Calculated properties

Bi2OTe2 [C2/m] was studied in r²SCAN+D3(BJ) (remark: without LO-TO splitting), where its ω_max(Γ) equals 519 cm^-1.
tetragonal Ba4H4ICl3 [I4mm, tetragonal] was studied in GGA-PBEsol, where its θ_D from the mean sound velocity equals 211.7 K.